Calculated properties

We ran r2SCAN+rVV10 with HSE06 band edges on Cmc21 Si2N2O (110) on Ia-3 In2O3 (100) and found that its valence band offset E_v(Si2N2O) − E_v(In2O3) is 1.37 eV and its conduction band offset E_c(Si2N2O) − E_c(In2O3) is 5.41 eV.
When P-3m1 SiTe2(10-10) on F-43m ZnTe(110) is calculated with r2SCAN+rVV10 (remark: this method failed a lab check: work of separation), the work of separation W_sep is 0.16 J/m2.
We ran r2SCAN+rVV10 on I-42m Cu2CdSiTe4 (110) with a Cmcm CaTi2O4 (001) overlayer (remark: this method failed a lab check: work of separation) and found that its work of separation W_sep is 1.22 J/m2.
When HfS2 on PdSe2 is calculated with HSE06 with r2SCAN's spin-orbit shift, the calculated band gap of PdSe2 is 2.252 eV and the calculated band gap of HfS2 is 2.007 eV.
We ran HSE06 on Bi in place of Si at the interface of NiSi(212) on Si(001) (1.69×10¹⁴ per cm²) (remark: the contact is strongly strained; the reference site may not be converged; a lone dopant may differ; an idealized interface; the same calculation in r2SCAN failed its lab check) and found that its impurity energy at the interface relative to the Si interior is -1.12 eV, its impurity segregation energy (interface minus bulk NiSi) is -1.65 eV and its dopant energy difference (NiSi interior minus Si interior) is 0.53 eV.
We ran HSE06 + spin-orbit coupling on the In0.6875Al0.0625Ga0.25P/In0.375Al0.125Ga0.5As0.9375Sb0.0625 heterojunction (substrate: GaAs(110)) and found that its conduction band offset E_c(In0.375Al0.125Ga0.5As0.9375Sb0.0625) − E_c(In0.6875Al0.0625Ga0.25P) is -0.213 eV, its valence band offset E_v(In0.6875Al0.0625Ga0.25P) − E_v(In0.375Al0.125Ga0.5As0.9375Sb0.0625) is -0.637 eV, its calculated band gap of In0.6875Al0.0625Ga0.25P is 1.797 eV and its calculated band gap of In0.375Al0.125Ga0.5As0.9375Sb0.0625 is 0.946 eV.
We ran r2SCAN+rVV10 on the interface between Zn (0001) and ZrO2 (001) (baddeleyite type) (remark: this method failed a lab check: a work of adhesion's change between two substrates) and found that its work of separation W_sep is 0.64 J/m2, its work of adhesion (capped at twice the metal surface energy) is 0.64 J/m2 and its contact angle θ is 84 deg.
We ran r2SCAN+rVV10 on the interface between Pd (001) and Mg-ended cubic perovskite-structured KMgF3 (001) (remark: this method failed a lab check: a work of adhesion's change between two substrates) and found that its work of separation W_sep is 0.63 J/m2, its work of adhesion (capped at twice the metal surface energy) is 0.63 J/m2 and its contact angle θ is 134 deg.
When the Bi (0001)/WS2 monolayer junction is calculated with r2SCAN+rVV10, the energy per unit area to separate the interface into unrelaxed slabs is 0.282 J/m2, the monolayer–substrate separation is 3.306 Å, the contact work function is 4.219 eV and the change in E_vac after adding the 2D layer is -0.031 eV.
We ran r2SCAN+rVV10 on P-4m2 Ga2AsP (100) [zincblende (110)] on F-43m SiGe (110) (remark: not checked against measurements) and found that its valence band offset E_v(Ga2AsP) − E_v(SiGe) is -0.45 eV and its conduction band offset E_c(Ga2AsP) − E_c(SiGe) is 0.25 eV.
We ran r2SCAN+rVV10 on Co(0001) on BaO(001) (rock salt structure) and found that its equilibrium interfacial distance d_0 is 2.56 Å.
We ran r2SCAN+rVV10 with HSE06 band edges on Pm-3n V3Ge(110) on Pnma CaH2(100) (remark: this method failed a lab check: a barrier's change between two metals on one substrate) and found that its φ_Bn is 0.93 eV and its φ_Bp is 3.20 eV.
We ran r2SCAN+rVV10 with HSE06 band edges on a Fm-3m YB12 (110)/R-3m NaInS2 (10-14) stack (remark: this method failed a lab check: a barrier's change between two metals on one substrate) and found that its φ_Bn is 0.14 eV and its φ_Bp is 2.67 eV.
When Fm-3m ScS (100) with a P213 PdGa (100) overlayer is calculated with r2SCAN+rVV10, the work of separation W_sep is 1.32 J/m2, the shortest distance across the interface is 2.52 Å and the contact potential across the interface is 1.79 eV.
We ran r2SCAN+rVV10 with HSE06 band edges on F-43m VFeSb (110) on F-43m BAs (110) and found that its valence band offset E_v(VFeSb) − E_v(BAs) is -0.54 eV and its conduction band offset E_c(VFeSb) − E_c(BAs) is -0.85 eV.
We ran r2SCAN+rVV10 on Im-3m K (110) with a P-31c Ti3O (0001) overlayer and found that its work of separation W_sep is 1.00 J/m2, its shortest distance across the interface is 3.36 Å and its contact potential across the interface is 2.11 eV.